Computed values

| formula | system | theory | remark | result |
|---|---|---|---|---|
| inward diffusion of F at the Ni/Si-terminated NiSi(010) surface | axes b < a < c, the most weakly bound atom of an adsorbed layer of 5.2 F atoms/nm² (3 per cell), with the others left on the surface, from its most stable site up to 2.15 Å deep to that 2.15 to 4.3 Å deep | RPBE + harmonic transition-state theory on rescaled rev-vdW-DF2 geometries and vibrations | not checked against measurements; a host atom moved far off its site; metastable, as a structure with a displaced host atom lies lower; a whole plane shifted sideways, so it may depend on the slab's size | lg(k/s⁻¹) at 200 °C 0.3; lg(k/s⁻¹) at 300 °C 2.5; lg(k/s⁻¹) at 400 °C 4.0 |
| fluorinated wurtzite ZnO(10-10) (F coverage 11.9 nm⁻²) | C atom (in C3H9Si; bonded to 3 H and Si; one of 3 alike) of reacted SiMe3Cl (split into C3H9Si (on F) and Cl (on Zn)), coverage 0.75 per nm² | HSE06 ΔSCF on r2SCAN+rVV10 geometries | not checked against measurements; the surface is metastable, as it has a lower form; other products may be lower | C 1s core-level shift with respect to C bound to 3 H and Si in gaseous trimethylchlorosilane -0.08 eV |